formula	space group	method	result
cubic Si3(BO3)4	I-43d	r2SCAN+rVV10	frequency of the softest optical mode at the Brillouin-zone center 57 1/cm; highest zone-centre vibrational frequency including the LO shift 1498 1/cm
rhombohedral Hf2V3Os	R-3m	r2SCAN	frequency of the softest optical mode at the Brillouin-zone center 132 1/cm; maximum zone-center phonon frequency without the nonanalytic correction 357 1/cm